- beta-BaCu2S2, sheared by +1.8% between the [001] and [100] axes: r2SCAN (remark: doubtful: the differences between the cells may be largely numerical noise or rounding; without LO-TO splitting) top zone-centre optical mode 297 cm-1
- C3H6N8O (space group P21/c): rVV10 (remark: without LO-TO splitting) top zone-centre optical mode 3274 cm-1
- FePt3Zn2 intermetallic (space group P4/mmm): HSE06 (remark: without LO-TO splitting) top zone-centre optical mode 227 cm-1
- FeNi4 intermetallic (space group I4/m): LDA (remark: without LO-TO splitting) top zone-centre optical mode 279 cm-1
- BaHfN2O8 (space group P-3m1): MACE-MPA-0+D3(BJ) (machine-learned potential) (remark: without LO-TO splitting) top zone-centre optical mode 948 cm-1
- VPO5 (space group P42/mbc), uniaxially strained by +2% along [001], zero transverse strain: r2SCAN (remark: without LO-TO splitting) top zone-centre optical mode 1205 cm-1
- Li4NCl (space group R-3m), (10-10) biaxial strain, ε∥ = +3%, ε⊥ = 0: PBEsol (remark: without LO-TO splitting) top zone-centre optical mode 582 cm-1
- CoAuSn intermetallic (space group I4/mmm): MACE-MPA-0 (machine-learned potential) (remark: without LO-TO splitting) top zone-centre optical mode 184 cm-1
- SrPbO3 (space group Imma): MACE-MPA-0 (machine-learned potential) (remark: without LO-TO splitting) top zone-centre optical mode 617 cm-1
- Sc4AsTe4 (space group C2/m): PET-OMAD-S (machine-learned potential) (remark: without LO-TO splitting) top zone-centre optical mode 251 cm-1
- FeIr6Cu (space group P4/mmm): LDA (remark: doubtful; without LO-TO splitting) top zone-centre optical mode 240 cm-1
- Au2Ag6Bi intermetallic (space group Immm): PET-OMAD-S (machine-learned potential) (remark: without LO-TO splitting) top zone-centre optical mode 164 cm-1
- Ta4Nb3 intermetallic (space group P6/mmm): HSE06 (remark: without LO-TO splitting) top zone-centre optical mode 322 cm-1
- Hg7Se5Te2 (space group R3m): PET-OMAD-S (machine-learned potential) (remark: without LO-TO splitting) top zone-centre optical mode 172 cm-1
- V2MoSn intermetallic (space group Ama2): SevenNet-0 (machine-learned potential) (remark: without LO-TO splitting) top zone-centre optical mode 241 cm-1
- Li4Cu3 intermetallic (space group I4/mmm): r2SCAN (remark: without LO-TO splitting) top zone-centre optical mode 358 cm-1
- yttrium iron carbide YFeC2 (space group P4/nmm): r2SCAN (remark: doubtful; without LO-TO splitting) top zone-centre optical mode 1195 cm-1
- magnesium mercury zinc sulfide MgHg2Zn2S5 (space group C2221): PET-OMat-S (machine-learned potential) (remark: without LO-TO splitting) top zone-centre optical mode 347 cm-1
- MnPt4Zn intermetallic (space group P4/mmm): PBEsol (remark: not the ground state; without LO-TO splitting) top zone-centre optical mode 258 cm-1
- cadmium mercury telluride CdHg2Te3 (space group P-3m1): MACE-MPA-0 (machine-learned potential) (remark: without LO-TO splitting) top zone-centre optical mode 82 cm-1
- AuMg5Ga4 intermetallic (space group R-3m): PBEsol (remark: without LO-TO splitting) top zone-centre optical mode 275 cm-1
- Hg2ZnSeTe2 (space group P3m1): Stillinger-Weber (force field) (remark: without LO-TO splitting) top zone-centre optical mode 294 cm-1
- HfTi5C4 (space group P3m1): PBEsol (remark: without LO-TO splitting) top zone-centre optical mode 666 cm-1
- hafnium tin silicide Hf5SnSi2 (space group I4/mcm): PET-OMat-S (machine-learned potential) (remark: without LO-TO splitting) top zone-centre optical mode 340 cm-1